According to r2SCAN on HSE06 geometries, a Hf–Hf defect pair (Hf<sub>Al</sub>–Hf<sub>Al</sub>) in theta-Al<sub>2</sub>O<sub>3</sub> (charge state +1, total spin 1/2, on two Al sites coordinated by 6 and 6 O atoms at average distances of 1.93 and 1.93 Å respectively, approximate point group Cs) has a total spin population on the Al atoms of 0.03 electrons, a total spin population on the Hf atoms of 0.69 electrons and a total spin population on the O atoms of 0.29 electrons.
According to PBEsol on HSE06 geometries, Mg on Al's site next to a vacancy of N in wurtzite AlN in P63mc (charge -1, spin 1/2, about Cs symmetry) has a total spin population on the Al atoms of 0.66 electrons, a total spin population on the Mg atoms of 0.06 electrons and a total spin population on the N atoms of 0.29 electrons.